Relaxed structures from a DFT study of interstitial F at the Frank partial of vacancy type in Si (Fd-3m)

They can include metastable forms and reference structures, such as a clean host or a free molecule. Learned potentials proposed many of the starting structures, and made any amorphous part.

The defect in the dipole's cell (FSi616, charge -1), relaxed in r2SCAN:
617
Lattice="21.269 -20.057 -2.2998 19.0102 20.057 1.6686 0 0 15.3992" pbc="T T T"
Si 31.851 -7.069 -0.562
Si 34.026 -6.07 -0.582
Si 34.053 -3.678 -0.613
Si 29.542 -3.274 -0.573
Si 36.279 -2.782 -0.613
Si 29.711 -10.61 -0.451
Si 22.994 -13.391 -0.358
Si 23.022 -11.041 -0.364
Si 25.248 -10.181 -0.395
Si 25.278 -7.828 -0.396
Si 20.742 -7.293 -0.359
Si 27.463 -6.851 -0.438
Si 20.739 -4.985 -0.357
Si 27.48 -4.492 -0.419
Si 22.942 -4.213 -0.371
Si 18.605 -1.133 -0.374
Si 18.444 -17.274 -0.327
Si 20.714 -16.523 -0.338
Si 20.74 -14.174 -0.334
Si 16.186 -13.309 -0.294
Si 16.201 -10.947 -0.289
Si 18.483 -10.333 -0.326
Si 18.501 -8.014 -0.335
Si 14.021 -6.867 -0.29
Si 14.039 -4.535 -0.328
Si 16.346 -4.163 -0.346
Si 22.79 -1.929 -0.31
Si 24.907 -1.112 -0.258
Si 11.758 -9.692 -0.184
Si 11.731 -7.308 -0.158
Si 24.899 1.157 -0.165
Si 7.354 -6.042 -0.078
Si 7.39 -3.627 -0.039
Si 9.661 -2.879 -0.046
Si 2.822 -0.381 0.048
Si 27.192 1.378 -0.036
Si 7.313 0.439 0.133
Si 9.549 -0.346 0.243
Si 30.76 0.327 1.023
Si 32.992 -0.433 1.202
Si 30.742 -3.944 1.334
Si 32.914 -2.881 1.3
Si 13.184 -1.361 1.275
Si 39.717 -0.38 1.319
Si 37.477 0.398 1.299
Si 30.732 -6.355 1.381
Si 15.461 -1.135 1.429
Si 30.622 2.922 1.355
Si 32.887 3.68 1.384
Si 32.918 6.099 1.422
Si 26.369 -13.263 1.539
Si 26.397 -10.888 1.525
Si 28.579 -9.895 1.485
Si 28.615 -7.509 1.478
Si 24.124 -7.144 1.536
Si 26.31 -3.873 1.524
Si 15.437 1.13 1.522
Si 28.534 7.427 1.536
Si 28.511 9.794 1.544
Si 21.863 -17.287 1.584
Si 24.12 -16.49 1.574
Si 17.316 -14.12 1.622
Si 24.141 -14.129 1.564
Si 19.594 -13.421 1.594
Si 19.622 -11.082 1.594
Si 21.876 -10.317 1.566
Si 15.107 -10.086 1.644
Si 21.897 -7.984 1.563
Si 15.108 -7.741 1.629
Si 17.398 -7.236 1.592
Si 17.423 -4.938 1.579
Si 24.122 -4.815 1.551
Si 19.642 -4.223 1.57
Si 12.966 -3.647 1.595
Si 19.626 -1.917 1.556
Si 21.773 -1.149 1.61
Si 17.545 1.951 1.592
Si 26.249 4.576 1.642
Si 26.259 6.914 1.615
Si 21.796 10.361 1.649
Si 24.076 10.987 1.618
Si 24.09 13.348 1.627
Si 12.832 -10.632 1.721
Si 26.09 -1.576 1.684
Si 21.729 1.152 1.658
Si 23.879 1.911 1.741
Si 17.36 4.229 1.673
Si 23.948 4.187 1.653
Si 12.774 4.42 1.737
Si 19.56 5.007 1.662
Si 19.545 7.314 1.672
Si 14.988 7.807 1.712
Si 21.783 8.042 1.651
Si 15.017 10.167 1.715
Si 17.245 11.045 1.685
Si 17.273 13.398 1.683
Si 19.53 14.188 1.664
Si 19.561 16.539 1.672
Si 21.834 17.293 1.664
Si 8.408 -6.976 1.835
Si 10.656 -6.357 1.792
Si 10.662 -3.941 1.838
Si 12.798 6.797 1.752
Si 10.56 10.592 1.765
Si 3.974 -3.549 1.914
Si 6.244 -2.796 1.902
Si 3.993 2.798 1.948
Si 10.693 3.145 1.931
Si 6.228 3.656 1.937
Si 6.238 6.047 1.91
Si 8.415 7.047 1.877
Si 6.196 -0.386 2.033
Si 27.711 0.132 1.974
Si 3.959 0.406 1.985
Si 10.569 0.681 2.224
Si 29.739 -0.677 2.914
Si 12.611 -0.114 3.143
Si 34.043 -3.654 3.237
Si 29.597 -3.152 3.232
Si 36.278 -2.788 3.231
Si 36.322 -0.392 3.203
Si 34.086 0.405 3.158
Si 31.865 -7.074 3.304
Si 34.035 -6.052 3.265
Si 34.029 2.822 3.284
Si 36.299 3.572 3.27
Si 29.622 3.973 3.338
Si 29.714 -10.608 3.405
Si 27.483 -6.804 3.413
Si 27.512 -4.424 3.424
Si 16.461 -1.897 3.372
Si 14.231 1.585 3.444
Si 29.62 6.404 3.397
Si 31.863 7.037 3.362
Si 18.436 -17.275 3.52
Si 20.71 -16.523 3.51
Si 20.739 -14.172 3.514
Si 22.996 -13.385 3.492
Si 23.028 -11.033 3.485
Si 18.478 -10.339 3.523
Si 25.257 -10.164 3.455
Si 18.496 -8.02 3.514
Si 25.291 -7.804 3.454
Si 20.736 -7.298 3.492
Si 20.729 -4.991 3.494
Si 14.037 -4.54 3.52
Si 16.343 -4.165 3.503
Si 22.929 -4.218 3.483
Si 22.766 -1.937 3.544
Si 18.605 -1.135 3.469
Si 18.554 1.165 3.517
Si 25.17 7.781 3.543
Si 25.167 10.126 3.535
Si 27.435 10.7 3.481
Si 16.18 -13.318 3.554
Si 16.195 -10.955 3.56
Si 14.017 -6.874 3.558
Si 24.877 -1.12 3.605
Si 20.697 1.936 3.569
Si 27.319 3.673 3.564
Si 13.976 3.868 3.635
Si 20.653 4.242 3.583
Si 16.165 4.82 3.61
Si 22.869 4.962 3.577
Si 16.157 7.147 3.628
Si 22.884 7.262 3.573
Si 18.382 7.997 3.602
Si 18.398 10.33 3.605
Si 13.878 10.88 3.649
Si 20.651 11.101 3.58
Si 13.903 13.254 3.638
Si 20.677 13.44 3.584
Si 16.128 14.138 3.613
Si 22.954 14.145 3.561
Si 16.154 16.503 3.606
Si 18.413 17.3 3.602
Si 11.755 -9.704 3.662
Si 11.727 -7.317 3.691
Si 24.848 1.147 3.7
Si 11.663 7.489 3.691
Si 11.697 9.877 3.685
Si 7.351 -6.035 3.771
Si 7.389 -3.623 3.811
Si 9.661 -2.878 3.804
Si 9.557 6.317 3.8
Si 2.825 -0.381 3.901
Si 0.581 0.393 3.881
Si 27.127 1.376 3.85
Si 7.366 2.873 3.865
Si 9.548 3.889 3.851
Si 7.315 0.44 3.983
Si 9.551 -0.345 4.092
Si 30.733 0.351 4.924
Si 13.188 -1.362 5.124
Si 32.969 -0.427 5.057
Si 37.455 0.396 5.142
Si 30.721 -6.327 5.222
Si 30.732 -3.89 5.17
Si 32.911 -2.868 5.162
Si 39.703 -0.378 5.162
Si 30.615 2.901 5.226
Si 32.883 3.655 5.226
Si 28.577 -9.887 5.334
Si 28.615 -7.498 5.327
Si 15.468 -1.135 5.278
Si 32.916 6.077 5.266
Si 28.549 7.357 5.346
Si 21.86 -17.286 5.432
Si 24.118 -16.49 5.422
Si 24.14 -14.127 5.413
Si 19.593 -13.421 5.444
Si 26.368 -13.26 5.388
Si 19.622 -11.082 5.443
Si 26.397 -10.885 5.375
Si 21.877 -10.316 5.415
Si 21.898 -7.983 5.411
Si 17.394 -7.239 5.441
Si 24.126 -7.141 5.386
Si 17.417 -4.941 5.429
Si 24.125 -4.813 5.397
Si 19.634 -4.226 5.421
Si 26.317 -3.865 5.373
Si 12.967 -3.647 5.444
Si 19.61 -1.92 5.406
Si 15.442 1.13 5.373
Si 17.552 1.949 5.443
Si 28.518 9.749 5.375
Si 17.314 -14.121 5.471
Si 15.104 -10.09 5.492
Si 15.104 -7.745 5.477
Si 26.074 -1.575 5.542
Si 21.752 -1.15 5.461
Si 21.692 1.151 5.507
Si 17.361 4.227 5.524
Si 23.946 4.185 5.499
Si 26.25 4.572 5.486
Si 19.56 5.005 5.513
Si 26.26 6.907 5.459
Si 19.545 7.313 5.522
Si 21.782 8.04 5.502
Si 21.795 10.36 5.499
Si 17.246 11.043 5.536
Si 24.075 10.985 5.467
Si 24.09 13.347 5.477
Si 17.275 13.396 5.534
Si 19.531 14.188 5.515
Si 19.562 16.538 5.524
Si 21.835 17.293 5.516
Si 12.83 -10.639 5.567
Si 10.656 -6.357 5.639
Si 23.832 1.914 5.596
Si 12.776 4.417 5.586
Si 12.801 6.792 5.6
Si 14.99 7.802 5.563
Si 15.02 10.162 5.566
Si 10.566 10.582 5.624
Si 8.409 -6.98 5.674
Si 10.663 -3.941 5.687
Si 8.418 7.047 5.729
Si 3.975 -3.549 5.764
Si 6.245 -2.796 5.753
Si 27.69 0.131 5.841
Si 3.963 0.408 5.835
Si 3.995 2.8 5.798
Si 10.694 3.142 5.781
Si 6.23 3.657 5.787
Si 6.239 6.049 5.761
Si 6.199 -0.385 5.883
Si 10.571 0.679 6.074
Si 29.716 -0.674 6.804
Si 12.613 -0.115 6.992
Si 34.072 0.405 7.017
Si 31.864 -7.075 7.138
Si 34.032 -6.053 7.114
Si 34.041 -3.654 7.095
Si 29.593 -3.153 7.095
Si 36.275 -2.787 7.084
Si 36.312 -0.391 7.054
Si 34.024 2.821 7.137
Si 36.294 3.571 7.12
Si 16.463 -1.895 7.225
Si 29.618 3.967 7.203
Si 29.618 6.397 7.247
Si 31.861 7.027 7.206
Si 22.996 -13.384 7.341
Si 23.028 -11.033 7.334
Si 29.713 -10.61 7.251
Si 25.257 -10.164 7.305
Si 25.291 -7.805 7.302
Si 20.735 -7.299 7.34
Si 27.483 -6.804 7.265
Si 20.727 -4.992 7.341
Si 27.511 -4.425 7.276
Si 22.927 -4.22 7.329
Si 18.607 -1.134 7.327
Si 14.233 1.585 7.294
Si 27.437 10.694 7.307
Si 18.436 -17.272 7.369
Si 20.71 -16.521 7.359
Si 20.74 -14.171 7.363
Si 16.179 -13.316 7.404
Si 16.196 -10.953 7.409
Si 18.478 -10.338 7.372
Si 18.496 -8.02 7.363
Si 14.019 -6.87 7.407
Si 14.038 -4.537 7.37
Si 16.344 -4.163 7.354
Si 22.749 -1.94 7.391
Si 18.553 1.166 7.375
Si 20.696 1.935 7.434
Si 27.31 3.679 7.413
Si 20.655 4.241 7.434
Si 22.873 4.96 7.428
Si 22.885 7.259 7.422
Si 25.172 7.776 7.391
Si 25.169 10.122 7.382
Si 20.652 11.1 7.43
Si 20.677 13.439 7.435
Si 22.954 14.145 7.411
Si 11.756 -9.698 7.506
Si 11.729 -7.312 7.538
Si 24.853 -1.119 7.456
Si 24.812 1.149 7.54
Si 13.976 3.868 7.487
Si 16.165 4.818 7.461
Si 16.158 7.145 7.48
Si 11.669 7.481 7.54
Si 18.383 7.996 7.453
Si 11.706 9.866 7.536
Si 18.398 10.329 7.456
Si 13.88 10.883 7.496
Si 13.906 13.261 7.488
Si 16.131 14.138 7.464
Si 16.151 16.502 7.458
Si 18.41 17.301 7.45
Si 7.354 -6.042 7.617
Si 7.391 -3.628 7.659
Si 9.662 -2.88 7.654
Si 2.822 -0.381 7.746
Si 0.576 0.393 7.724
Si 27.081 1.391 7.688
Si 7.367 2.873 7.715
Si 9.55 3.888 7.7
Si 9.56 6.315 7.651
Si 7.316 0.439 7.833
Si 9.552 -0.346 7.942
Si 30.71 0.326 8.809
Si 32.961 -0.434 8.919
Si 30.746 -3.945 9.009
Si 32.906 -2.87 9.019
Si 13.187 -1.361 8.975
Si 39.708 -0.378 9.008
Si 37.464 0.4 8.983
Si 30.727 -6.356 9.062
Si 15.465 -1.135 9.13
Si 30.608 2.907 9.102
Si 32.875 3.66 9.077
Si 32.913 6.083 9.116
Si 26.367 -13.265 9.237
Si 26.395 -10.892 9.224
Si 28.576 -9.897 9.182
Si 28.616 -7.514 9.175
Si 24.124 -7.143 9.234
Si 24.123 -4.813 9.243
Si 26.31 -3.869 9.22
Si 15.439 1.13 9.226
Si 28.537 7.405 9.17
Si 28.512 9.779 9.212
Si 21.86 -17.287 9.281
Si 24.118 -16.492 9.271
Si 17.316 -14.115 9.321
Si 24.139 -14.13 9.263
Si 19.594 -13.419 9.293
Si 19.623 -11.079 9.291
Si 21.877 -10.316 9.263
Si 15.114 -10.075 9.341
Si 21.898 -7.983 9.259
Si 15.111 -7.734 9.326
Si 17.401 -7.232 9.291
Si 17.424 -4.935 9.279
Si 19.643 -4.221 9.271
Si 12.968 -3.647 9.294
Si 19.621 -1.916 9.263
Si 21.766 -1.148 9.323
Si 17.548 1.949 9.298
Si 26.254 4.57 9.344
Si 26.261 6.908 9.311
Si 21.797 10.36 9.349
Si 24.077 10.985 9.315
Si 24.091 13.346 9.326
Si 12.839 -10.617 9.415
Si 26.054 -1.577 9.385
Si 21.71 1.153 9.37
Si 17.362 4.227 9.375
Si 23.951 4.184 9.353
Si 12.775 4.418 9.438
Si 19.561 5.006 9.363
Si 19.546 7.313 9.373
Si 14.989 7.806 9.413
Si 21.785 8.04 9.351
Si 15.018 10.166 9.417
Si 17.246 11.044 9.387
Si 17.274 13.397 9.387
Si 19.53 14.188 9.365
Si 19.56 16.538 9.372
Si 21.833 17.293 9.364
Si 8.41 -6.979 9.526
Si 10.657 -6.357 9.489
Si 10.663 -3.941 9.537
Si 23.855 1.911 9.466
Si 12.8 6.794 9.455
Si 10.565 10.582 9.462
Si 3.975 -3.55 9.613
Si 6.245 -2.799 9.601
Si 27.67 0.128 9.636
Si 3.993 2.799 9.646
Si 10.694 3.143 9.632
Si 6.229 3.657 9.635
Si 6.239 6.048 9.61
Si 8.417 7.046 9.575
Si 6.197 -0.387 9.731
Si 3.959 0.407 9.683
Si 10.57 0.679 9.924
Si 29.641 -0.859 10.554
Si 12.611 -0.115 10.843
Si 34.103 0.414 10.847
Si 34.044 -3.659 10.937
Si 29.548 -3.255 10.897
Si 36.273 -2.778 10.933
Si 36.334 -0.383 10.9
Si 31.845 -7.062 11.008
Si 34.021 -6.051 10.968
Si 34.025 2.833 10.985
Si 36.297 3.576 10.972
Si 29.596 4.121 11.002
Si 29.711 -10.612 11.104
Si 27.459 -6.856 11.112
Si 27.488 -4.501 11.11
Si 16.462 -1.894 11.076
Si 14.23 1.584 11.146
Si 29.605 6.5 11.073
Si 31.868 7.057 11.051
Si 18.438 -17.271 11.221
Si 20.71 -16.524 11.209
Si 20.737 -14.175 11.213
Si 22.991 -13.392 11.191
Si 23.02 -11.044 11.184
Si 18.492 -10.323 11.222
Si 25.246 -10.184 11.154
Si 18.506 -8.007 11.213
Si 25.277 -7.833 11.151
Si 20.745 -7.29 11.19
Si 20.738 -4.983 11.193
Si 14.04 -4.536 11.221
Si 16.347 -4.163 11.204
Si 22.939 -4.212 11.182
Si 18.605 -1.133 11.177
Si 18.554 1.167 11.227
Si 25.174 7.781 11.24
Si 25.169 10.126 11.232
Si 27.438 10.695 11.162
Si 16.203 -13.281 11.256
Si 16.212 -10.926 11.26
Si 14.021 -6.868 11.258
Si 22.776 -1.931 11.254
Si 24.887 -1.115 11.326
Si 20.697 1.937 11.286
Si 27.323 3.68 11.273
Si 13.976 3.868 11.338
Si 20.656 4.243 11.284
Si 16.165 4.82 11.31
Si 22.874 4.963 11.277
Si 16.158 7.147 11.329
Si 22.887 7.262 11.272
Si 18.384 7.996 11.303
Si 18.399 10.33 11.306
Si 13.874 10.886 11.347
Si 20.653 11.1 11.279
Si 13.899 13.262 11.341
Si 20.678 13.439 11.284
Si 16.126 14.14 11.315
Si 22.955 14.144 11.26
Si 16.15 16.505 11.31
Si 18.409 17.301 11.3
Si 11.759 -9.693 11.36
Si 11.73 -7.309 11.389
Si 24.884 1.154 11.401
Si 11.661 7.491 11.391
Si 11.695 9.88 11.39
Si 7.354 -6.041 11.469
Si 7.39 -3.627 11.509
Si 9.661 -2.88 11.504
Si 27.171 1.372 11.536
Si 9.547 3.889 11.55
Si 9.557 6.317 11.5
Si 2.82 -0.381 11.595
Si 0.575 0.393 11.574
Si 7.365 2.873 11.564
Si 7.313 0.439 11.681
Si 9.549 -0.346 11.791
Si 30.915 -0.824 12.51
Si 13.185 -1.362 12.825
Si 33.151 -0.466 12.797
Si 37.468 0.402 12.841
Si 30.682 -6.333 12.928
Si 30.717 -3.884 12.858
Si 32.92 -2.882 12.86
Si 39.71 -0.378 12.861
Si 32.939 3.739 12.94
Si 28.561 -9.91 13.031
Si 28.606 -7.536 13.025
Si 15.464 -1.135 12.98
F 30.316 1.793 13.047
Si 30.609 3.403 12.993
Si 32.94 6.145 12.969
Si 28.541 7.407 13.049
Si 21.859 -17.29 13.132
Si 24.115 -16.496 13.122
Si 24.135 -14.137 13.112
Si 19.6 -13.414 13.145
Si 26.361 -13.273 13.087
Si 19.626 -11.076 13.143
Si 26.388 -10.905 13.073
Si 21.879 -10.315 13.115
Si 21.901 -7.982 13.111
Si 17.405 -7.229 13.141
Si 24.128 -7.145 13.084
Si 17.427 -4.933 13.13
Si 24.134 -4.815 13.094
Si 19.646 -4.219 13.121
Si 26.328 -3.881 13.064
Si 12.968 -3.647 13.144
Si 19.62 -1.914 13.111
Si 15.438 1.13 13.076
Si 17.547 1.95 13.148
Si 28.514 9.782 13.074
Si 17.324 -14.108 13.172
Si 15.119 -10.069 13.194
Si 15.115 -7.729 13.179
Si 26.137 -1.579 13.232
Si 21.764 -1.146 13.17
Si 21.724 1.155 13.214
Si 17.361 4.229 13.225
Si 23.951 4.189 13.202
Si 26.253 4.583 13.19
Si 19.561 5.007 13.213
Si 26.262 6.918 13.162
Si 19.547 7.314 13.223
Si 21.785 8.041 13.201
Si 21.797 10.36 13.199
Si 17.245 11.045 13.236
Si 24.077 10.986 13.166
Si 24.091 13.347 13.176
Si 17.273 13.398 13.235
Si 19.53 14.188 13.214
Si 19.56 16.539 13.222
Si 21.834 17.292 13.213
Si 12.845 -10.608 13.27
Si 10.657 -6.357 13.34
Si 23.872 1.916 13.302
Si 12.773 4.42 13.286
Si 12.798 6.797 13.302
Si 14.988 7.806 13.261
Si 15.017 10.166 13.265
Si 10.554 10.595 13.321
Si 8.41 -6.978 13.379
Si 10.663 -3.941 13.387
Si 8.414 7.046 13.426
Si 3.974 -3.549 13.463
Si 6.245 -2.798 13.452
Si 27.8 0.105 13.499
Si 3.958 0.405 13.533
Si 3.992 2.797 13.496
Si 10.692 3.144 13.481
Si 6.227 3.655 13.485
Si 6.237 6.045 13.459
Si 6.196 -0.387 13.581
Si 10.567 0.68 13.773
Si 29.725 -0.866 14.514
Si 12.608 -0.114 14.692
Si 34.14 0.448 14.748
Si 36.351 -0.386 14.766
Si 36.311 3.586 14.823
Si 16.462 -1.894 14.925
Si 34.044 2.858 14.854
Si 31.875 7.07 14.918
Si 14.226 1.586 14.994
Si 29.596 4.182 14.989
Si 29.606 6.543 14.996
Si 27.438 10.696 15.021
Si 18.56 1.167 15.074
Si 20.704 1.937 15.13
Si 27.321 3.695 15.116
Si 20.656 4.243 15.133
Si 22.873 4.964 15.127
Si 22.887 7.263 15.123
Si 25.173 7.782 15.093
Si 25.168 10.127 15.084
Si 20.652 11.101 15.129
Si 20.677 13.44 15.134
Si 22.955 14.145 15.11
Si 13.974 3.87 15.186
Si 16.164 4.821 15.159
Si 16.156 7.148 15.178
Si 11.662 7.49 15.239
Si 18.382 7.997 15.152
Si 11.698 9.877 15.234
Si 18.398 10.33 15.155
Si 13.875 10.885 15.195
Si 13.9 13.262 15.185
Si 16.125 14.142 15.162
Si 16.15 16.508 15.157
Si 18.41 17.302 15.15
Si 9.557 6.317 15.349
Si 0.576 0.391 15.427
Si 7.365 2.873 15.413
Si 9.546 3.89 15.399
